Simulation summary

MgTiPt$_2$ (Fm$\bar{3}$m)
functional: r2SCAN
elastic shear modulus: 31 GPa
E-modulus: 89 GPa

Sr$_2$Cu$_3$NbO$_6$(10$\bar{1}$0) surface (P6$_3$/mcm)
functional: r2SCAN
surface formation energy: 0.64 J/m^2

MgZn$_2$Se$_3$ (Cmc2$_1$)
functional: HSEsol
magnetic moment: 0.00 Bohr magnetons per atom

MgZnSi2N4 (Pc)
functional: r2SCAN+rVV10
magnetic moment: 0.00 Bohr magnetons per atom

YBiO2Cl2 (P4mm)
functional: r2SCAN
calculated bandgap: 3.32 eV

YScTiO5 (Pnma)
functional: HSE06
calculated smallest direct gap: 5.26 eV
density: 4.37 g cm⁻³
decomposition energy (negative if stable): 49 meV per atom

Li₁₀ZnGeSi₄Te₄Se₁₂ (C2, #5)
functional: r2SCAN+rVV10
density: 3.83 g cm⁻³
decomposition energy (negative if stable): 27 meV per atom
cohesive energy per atom: 3.49 eV per atom

ordered In$_{1.25}$Al$_{0.75}$Te$_3$ (P1)
functional: r2SCAN+rVV10
elastic shear modulus: 15 GPa
E-modulus: 38 GPa

beta-gallium monosulfide (P6$_3$/mmc)
functional: r2SCAN+rVV10
density: 3.91 g cm⁻³
decomposition energy (negative if stable): -92 meV per atom
cohesive energy per atom: 3.83 eV per atom
measured: density = 3.86 g/cm³ (hexagonal (lamellar))

CuZnNiTeO$_6$ (Ibca)
functional: r2SCAN
density: 6.26 g cm⁻³
decomposition energy (negative if stable): 22 meV per atom
cohesive energy per atom: 4.09 eV per atom

LaAl$_2$N$_3$ (Cmc2$_1$)
functional: DD-RSH-CAM with spin-orbit coupling
calculated DD-RSH-CAM minimum direct gap minus fundamental gap: 0.16 eV

Ba$_3$La$_2$Sb$_3$ (P6$_3$/mcm)
functional: r2SCAN
largest site-resolved magnetic moment: 0.37 Bohr magnetons
net magnetization: 0.00 T
magnitude of the spin polarization at the Fermi level: 0.00 %
FM stabilisation energy against the most favourable competing order: -6 meV per magnetic atom

YTa$_3$O$_9$ (P2$_1$/m)
functional: r2SCAN
magnetic moment: 0.00 Bohr magnetons per atom

LiDyO2 (Pnma)
functional: r2SCAN+rVV10
ΔH$_f$: -3.24 eV per atom

Ru$_4$Si$_3$ (Pnma)
functional: r2SCAN
magnetic moment: 0.00 Bohr magnetons per atom

ScIrTe (F$\bar{4}$3m)
functional: r2SCAN
magnetic moment: 0.00 Bohr magnetons per atom